{"formula": "tetragonal AlO4Sb(100)", "sg": "P-42_1m", "xc": "r²SCAN+rVV10", "surface energy [J/m²]": 1.74}
{"formula": "tetragonal Sb2Sn2Zn", "sg": "I4_1/amd", "xc": "r²SCAN+rVV10", "shear modulus [GPa]": 25, "Young's modulus [GPa]": 65}
{"formula": "tetragonal O2Sc2Sn", "sg": "I4/mmm", "xc": "DFT (r2SCAN)", "energy of formation [eV per atom]": -2.68}
{"formula": "rhombohedral Cl6MnRb4(11-20)", "sg": "R-3c", "xc": "r²SCAN+U+rVV10", "ionization potential [eV]": 5.28}